First-principles data

Within LDA, Al₄O₁₂ScY₃ (Pm, monoclinic) (remark: doubtful: it includes the strain energy of another functional's geometry) is found to have a ScAlO₃–YAlO₃ mixing energy (Pnma endmembers as reference) of 12.45 meV per atom.